{"formula": "LuNi5", "sg": "P6/mmm", "case": "ε_biax = -2.4% in the (11-20) plane", "xc": "revPBE", "magnetic moment per atom [μ_B/atom]": 0.18}
{"formula": "BaNiWSnO6", "sg": "F-43m", "xc": "PBE+U", "magnetic moment per atom [μ_B/atom]": 0.20}
{"formula": "NiBrI", "sg": "R3m", "xc": "LDA", "magnetic moment per atom [μ_B/atom]": 0.00}
{"formula": "MoVS4", "sg": "P-6m2", "case": "uniaxially strained by +2% along [1-100]", "xc": "PBE+D3(BJ)", "magnetic moment per atom [μ_B/atom]": 0.13}
{"formula": "HfCrN", "sg": "Cmmm", "case": "+2.25% shear, axes [100] and [001]", "xc": "PBEsol", "magnetic moment per atom [μ_B/atom]": 0.26}
{"formula": "EuCo2Si2", "sg": "I4/mmm", "xc": "PBE", "magnetic moment per atom [μ_B/atom]": 1.36}
{"formula": "AuFeV2O8", "sg": "P2_1/m", "xc": "r2SCAN", "magnetic moment per atom [μ_B/atom]": 0.00}
{"formula": "InVSe4", "sg": "P2_1/c", "case": "AFM, alternating (001) planes", "xc": "PBE", "magnetic moment per atom [μ_B/atom]": 0.00}
{"formula": "YTiSi", "sg": "P4/nmm", "xc": "PBEsol", "magnetic moment per atom [μ_B/atom]": 0.00}
{"formula": "Sc2BiFeO6", "sg": "Cm", "case": "+1% biaxial strain in the (001) plane", "xc": "PBE", "magnetic moment per atom [μ_B/atom]": 0.50}
{"formula": "FeB", "sg": "I4_1/amd", "case": "same cell size and shape as MoB", "xc": "PBE", "magnetic moment per atom [μ_B/atom]": 1.14, "measured": "unstrained FeB (FeB type, Pnma): saturation moment per atom 0.56 μB (bulk magnetic measurements)"}
{"formula": "Sr2ZrFeO6", "sg": "Fm-3m", "case": "+1.6% uniaxial strain along [110]", "xc": "r2SCAN", "magnetic moment per atom [μ_B/atom]": 0.20}
{"formula": "CuVOTe", "sg": "P4/nmm", "case": "ε_biax = -1% in the (001) plane", "xc": "PBEsol", "magnetic moment per atom [μ_B/atom]": 0.52}
{"formula": "Mn2IrCu", "sg": "Pmmm", "case": "-1.2% uniaxial strain along [100]", "xc": "PBE", "magnetic moment per atom [μ_B/atom]": 0.00}
{"formula": "Mn2Co4GaSn", "sg": "R-3m", "xc": "PBE", "magnetic moment per atom [μ_B/atom]": 1.14}
{"formula": "MnFePd6", "sg": "Fm-3m", "case": "ε_biax = +3% in the (001) plane", "xc": "PBE", "magnetic moment per atom [μ_B/atom]": 1.11}
{"formula": "ZnMnSSe", "sg": "R3m", "xc": "AM05", "remark": "not the ground state", "magnetic moment per atom [μ_B/atom]": 1.24}
{"formula": "LiCuMnF6", "sg": "P4_2nm", "xc": "PBE+U", "magnetic moment per atom [μ_B/atom]": 0.33}
{"formula": "BiMnS3", "sg": "C2/m", "case": "ε_biax = +1.5% in the (010) plane", "xc": "rev-vdW-DF2", "magnetic moment per atom [μ_B/atom]": 0.00}
{"formula": "MnFeCo2Pt2Ni2", "sg": "P4/mmm", "case": "+2.4% biaxial strain in the (001) plane, other dimensions held", "xc": "PBE", "magnetic moment per atom [μ_B/atom]": 1.44}
{"formula": "CrNiSe2", "sg": "P-3m1", "case": "uniaxially strained by -0.8% along [1-100]", "xc": "r2SCAN", "magnetic moment per atom [μ_B/atom]": 0.50}
{"formula": "MnGa2Al", "sg": "Fm-3m", "case": "same cell size and shape as MnPt2Al", "xc": "rSCAN", "magnetic moment per atom [μ_B/atom]": 0.97}
{"formula": "TiTa8AlC6", "sg": "P-6m2", "case": "uniaxially strained by -3% along [11-20]", "xc": "RPBE", "remark": "doubtful: the cells may differ in a second way, such as a distortion that only some of them made, so their differences needn't come from the stated change", "magnetic moment per atom [μ_B/atom]": 0.04}
{"formula": "Ru5Cu3", "sg": "Im-3m", "case": "at 6 GPa", "xc": "PBEsol", "magnetic moment per atom [μ_B/atom]": 0.37}
{"formula": "FeMnSSe", "sg": "R3m", "case": "-1.2% biaxial strain in the (10-10) plane", "xc": "vdW-DF", "magnetic moment per atom [μ_B/atom]": 1.25}
{"formula": "NiVAsO6", "sg": "Cc", "xc": "RPBE", "magnetic moment per atom [μ_B/atom]": 0.22}
{"formula": "YNi5", "sg": "P6/mmm", "xc": "r²SCAN+rVV10", "magnetic moment per atom [μ_B/atom]": 0.30}
{"formula": "FeCrO4", "case": "atomically thin sheet", "xc": "RPBE", "magnetic moment per atom [μ_B/atom]": 0.70}
{"formula": "W2MoReS8", "sg": "P-6m2", "xc": "LDA", "magnetic moment per atom [μ_B/atom]": 0.00}
{"formula": "V2O3F", "sg": "C2/m", "xc": "r2SCAN", "magnetic moment per atom [μ_B/atom]": 0.50}
{"formula": "gupeiite (Fe3Si)", "xc": "PBEsol", "magnetic moment per atom [μ_B/atom]": 1.24, "measured": "saturation moment per atom 1.27 μB (D0_3, 6.5 K, bulk, prepared at 800 C)"}
{"formula": "Rb2MnV2O7", "sg": "P-42_1m", "xc": "r2SCAN", "magnetic moment per atom [μ_B/atom]": 0.42}